According to r2SCAN, orthorhombic Ni3V2MgSb3 [Imm2, No. 44] has a largest atomic magnetic moment of 1.88 μ_B, a magnetization of 0.00 T, an absolute DOS spin polarization at EF of 0.0 % and an E(lowest non-FM order) − E(FM) of -8 meV per magnetic atom.